Simulation summary

According to revTPSS, Cu₂RuCl₅ (space group Cm, no. 8) (remark: the magnetic order is undecided) has a largest atomic moment of 0.41 μB, a magnetisation of 0.07 T, a size of the spin polarisation at Fermi level of 70 % and a lead of parallel spins over the best other order of 6 meV per magnetic atom.
According to DFT-r2SCAN, Ni₂Te (space group R3m, no. 160) has a formation energy of -0.05 eV per atom.
According to DFT-HSE06, Ca₇MgMn₁₅BeP₁₆ (space group P1, no. 1) (carriers: electrons) (remark: without spin-orbit coupling) has an electron mass in HSE06, in the lightest direction of 0.41 mₑ, an electron mass in HSE06, in the heaviest direction of 1.48 mₑ, an assured density-of-states mass of the electrons in HSE06 of 0.55 mₑ, a complexity factor of the electrons in HSE06 of 0.7, an assured complexity factor of the electrons in HSE06 of 0.6 and a least vertical distance from the electrons' band to the next, near its edge, in HSE06 of 0.12 eV.
According to band alignment in G0W0 (on r²SCAN's bands), a (0001) slab of Tl₂HoInS₄ (space group R3̄m, no. 166) (against: TiO2) (remark: 4f levels left out) has a barrier for holes from rutile TiO2 by G0W0 of -3.48 eV and a limiting barrier from rutile TiO2 by G0W0 of -3.48 eV.
At the DFT-r2SCAN level, LiNdRuSi (space group P4/nmm, no. 129) shows a formation energy of -0.51 eV per atom.
According to DFT-r2SCAN, Li₇V₈B₁₈F₂ (space group P3̄m1, no. 164) has a density of 3.48 g/cm³, an energy above competing phases of 22 meV/atom, a cohesive energy of 5.53 eV/atom and a states at Fermi level of 0.33 per eV per atom.
At the DFT-HSE06 level, TaNCl2 (space group C2/m) shows a theoretical band gap of 3.22 eV.
According to DFT-r2SCAN, BiMg₂ScMo₆O₂₄ (space group Pc, no. 7) has a shear modulus of 22 GPa and a Young's modulus of 49 GPa.
According to DFT-r2SCAN, Ir₂B₃ (space group P6₃/mmc, no. 194) has a volume of 10.2 Å³ per atom.
According to DFT-r2SCAN, TiW₄C₅ (space group P6₃/mmc, no. 194) has a density of 13.63 g/cm³, an energy above competing phases of -3 meV/atom, a cohesive energy of 7.82 eV/atom and a states at Fermi level of 0.12 per eV per atom.
At the r²SCAN+rVV10 level, Sn2Se3S (space group C2) shows a formation energy of -0.38 eV per atom.
According to DFT-r2SCAN, a (101̄) slab of GdDy₃Ni₄ (space group Pm, no. 6) has a surface energy of 1.24 J/m².